Compound  Functional  Remark  Result
one Br atom on free-standing monolayer h-BN with a divacancy  transition-state theory on r2SCAN+rVV10  not checked against measurements; bonds of the sheet break open; only between two bound sites, not for getting free; leaving the opening costs more; rough, by a factor of ten or more; no tunnelling  log10 of the rate of crossing the barrier through the sheet in s⁻¹ (from where it lands, 25 °C) -2.0; log10 of the prefactor for crossing the barrier through the sheet in s⁻¹ (from where it lands, 25 °C) 12.2; log10 of the rate of crossing the barrier through the sheet in s⁻¹ (from where it lands, 400 °C) 5.9; log10 of the prefactor for crossing the barrier through the sheet in s⁻¹ (from where it lands, 400 °C) 12.2
single F atom on freestanding pristine 1L h-BN  transition-state theory on HSE06-D3(BJ) on r2SCAN+rVV10 geometries  not checked against measurements; bonds of the sheet break open; the atom probably desorbs more easily than it passes; rough, by a factor of ten or more; no tunnelling  log10 of the rate of crossing the barrier through the sheet in s⁻¹ (from where it lands, 25 °C) -75.8; log10 of the rate of crossing the barrier through the sheet in s⁻¹ (from where it lands, 400 °C) -26.6